Computed values

gaseous GeBr2I2, name: dibromodiiodogermane
functional: binary-encounter-Bethe (BEB) theory on Hartree-Fock orbitals with an ωB97M-V threshold
remark: not checked against measurements
maximum total EI cross section: 20.4 Å²
incident electron energy at maximum ionization cross section: 58 eV

bare molybdenum(110), full inhibitor layer of ethanol (bound by EtOH → C2H5O* + ½ H2), in-plane cell area 1.54 nm², areal density of 5.9 molecules/nm²
functional: optB88-vdW//r²SCAN+rVV10
remark: r2SCAN+rVV10 missed its lab check on layers' densities and losses
mean reaction energy, ΔE$_{rxn}$, per molecule: -1.66 eV
reaction energy for refilling the vacancy left by the most weakly bound molecule: -1.03 eV

diamond cubic silicon (space group Fd-3m), C–N complex (C$_{\mathrm{Si}}$–N$_{\mathrm{Si}}$), charge 0, spin 1/2, about C3v symmetry, nucleus: C with 3 Si at 1.90 Å, part of the defect and with the most spin
functional: HSE
remark: sensitive to the k-mesh; rough, as it's sensitive to the k-mesh
principal ¹³C hyperfine coupling constant of smallest magnitude: 20.2 MHz
intermediate-magnitude principal value of the ¹³C hyperfine tensor: 20.2 MHz
largest-magnitude principal component of the carbon-13 HFC tensor: 168 MHz
core contribution to A$_{iso}$(¹³C): -58.9 MHz

bare W(110), Hf atom (bonded to 3 N and 5 C) of intact adsorbed HfCp(NMe2)3, coverage 0.88 per nm²
functional: PBEsol ΔSCF on r²SCAN+rVV10 geometries
remark: not checked against measurements; less sure for a transition metal in a compound
core-level Hf 4f7/2 binding-energy shift (relative to Hf bonded to 3 N and 5 C in gaseous HfCp(NMe2)3, after adding the adsorbate-free surface's work function): 0.23 eV

free-standing HfO$_2$ slab (parent phase: polar orthorhombic Pca21, orientation: (001), cation layers: 6), zirconium substituted for hafnium in the surface cation layer on the positive polar side, 1 per 52 Å² (1×2) cell, each cell with 2 OH⁻ added on the positive side and 2 H⁺ on the negative, polar axis along c
functional: one-shot HSE06 on r²SCAN+rVV10 orbitals and geometries
remark: the same calculation in r2SCAN+rVV10 missed its lab check
segregation energy from the film's middle (negative if favorable): -0.058 eV per Zr

gas-phase dissociation MeN=CH2 → CH2NCH2 + H, parent molecule: N-methylmethanimine
functional: B2GP-PLYP-D3(BJ)//ωB97X-D3(BJ)
remark: not checked against measurements
0 K bond dissociation energy: 3.70 eV

gaseous GeF, name: fluorogermylidyne radical
functional: binary-encounter-Bethe (BEB) theory on Hartree-Fock orbitals with an ωB97M-V threshold
remark: not checked against measurements
Maxwellian electron-impact ionization rate coefficient at T$_e$ = 2 eV: 4.8e-16 m³/s
Maxwellian electron-impact ionization rate coefficient at T$_e$ = 3 eV: 2.4e-15 m³/s
Maxwellian electron-impact ionization rate coefficient at T$_e$ = 5 eV: 1e-14 m³/s
Maxwellian electron-impact ionization rate coefficient at T$_e$ = 10 eV: 3.9e-14 m³/s

α-cristobalite SiO2(101) with 4.9 single silanols per nm², band of the O-H stretch of hydrogen-bonded OH bonded to Si (the lower in wavenumber of 2 such; one mode per cell) at the reacting site after the step O-H* + SiMe2(NMe2)2 → O-SiMe(NMe2)2* + CH4, 1.6 nm² cell
functional: r²SCAN+rVV10
remark: the product may have lower forms
avg. bond length (stretching bonds): 1.019 angstrom
axial component of the bond's Cartesian interatomic force constant: 26.3 eV/Å²
hydrogen-bonded H···N separation: 1.65 angstrom

Hf/C co-substituted wurtzite Al$_{0.67}$Sc$_{0.33}$N (4.17% of cation sites Hf, 4.17% of anion sites C), unstressed, disorder represented by a single Al$_{30}$Sc$_{16}$Hf$_2$C$_2$N$_{46}$ quasirandom cell
functional: GGA-PBEsol
remark: the same calculation in r2SCAN+rVV10 missed its lab check
ion-clamped dielectric constant perpendicular to c: 5.71
ε$_∞$,∥: 6.16

wurtzite GaN with Li on 4.17% of the cation sites and Ti on 8.33% of the cation sites, stress-free, one quasi-random Ga42Ti4Li2N48 cell
functional: r²SCAN+rVV10
mean BEC of N perpendicular to c: -2.68 e
mean c-axis Born effective charge of N: -2.82 e

amorphous multicomponent oxide with In, Ga and Zn cations in a mole ratio of 2:1:1, In atom (bonded to 6 O; 2.22 Å from the defect) at an O vacancy (charge +2; the missing O was bonded to 4 In; nearest metals In at 2.1 Å, In at 2.2 Å, In at 2.6 Å, In at 2.9 Å and In at 3.5 Å)
functional: r²SCAN
remark: such values missed their lab check, which had only other elements; a learned potential made the glass
¹¹⁵In NQCC (C_Q): 237 MHz
electric field gradient asymmetry parameter: 0.85

gaseous ScH2(OH)⁺, doublet, rearranged, cation of: dihydrido(hydroxo)scandium
functional: ωB97X-D3(BJ)
zero-point vibrational energy (ZPVE): 0.728 eV
lowest normal-mode frequency (harmonic): 185 1/cm
ω$_{max}$ (harmonic): 4017 1/cm